{"compound": "Ra2MgF6", "space_group": "Fm-3m", "method": "DFT-HSE06", "heat of formation [eV atom⁻¹]": -3.79}
{"compound": "BaNa₂Rb₂Sb₂", "space_group": "R3̄m", "method": "r2SCAN+rVV10", "heat of formation [eV atom⁻¹]": -0.75}
{"compound": "W2Se3S", "space_group": "P-6m2", "method": "optB86b-vdW", "heat of formation [eV atom⁻¹]": -0.62}
{"compound": "TbNiAl4Ge2", "space_group": "R-3m", "method": "DFT-r2SCAN", "heat of formation [eV atom⁻¹]": -0.57}